Calculated properties

compound	system	method	remark	result
α-quartz SiO₂(0001) at a coverage of 9.7 F nm⁻²	etch step (*O)2SiF2 + HCl(g) → (*O)SiClF2 + *OH (HCl breaking the Si-O back bond), 1.44 nm² supercell	transition-state theory on HSE06-D3(BJ)//r²SCAN+rVV10 with a ωB97M-V cluster correction	r2SCAN+rVV10 missed its lab check on barriers	log10 of the rate of crossing the barrier in s⁻¹ (from the gas at 1 Torr, per free site, 25 °C) -21.8; log10 of the rate of crossing the barrier in s⁻¹ (from the gas at 1 Torr, per free site, 250 °C) -11.5; log10 of the rate of crossing the barrier in s⁻¹ (from the gas at 1 Torr, per free site, 600 °C) -5.9; log10 of the rate constant of crossing the barrier in s⁻¹ (from the adsorbed state, 25 °C) -15.9; log10 of the rate constant of crossing the barrier in s⁻¹ (from the adsorbed state, 250 °C) -4.5
otherwise H-covered Si(110)	reaction SnH4(g) → SnH3* + H* (dissociative adsorption) at two bonded surface atoms (bare Si and bare Si), 1.25 nm² cell	transition-state theory on rev-vdW-DF2//r²SCAN+rVV10	r2SCAN+rVV10 missed its lab check on barriers	log10 of the rate of crossing the barrier in s⁻¹ (from the gas at 1 Torr, per free site, 400 °C) 4.5; log10 of the rate of crossing the barrier in s⁻¹ (from the gas at 1 Torr, per free site, 600 °C) 4.0; log10 of the rate of crossing the barrier in s⁻¹ (from the gas at 1 Torr, per free site, 800 °C) 3.7; log10 of the rate of crossing the barrier in s⁻¹ (from the gas at 1 Torr, per free site, 1000 °C) 3.6; log10 of the rate constant of crossing the barrier in s⁻¹ (from the adsorbed state, 400 °C) 11.2; log10 of the rate constant of crossing the barrier in s⁻¹ (from the adsorbed state, 600 °C) 11.4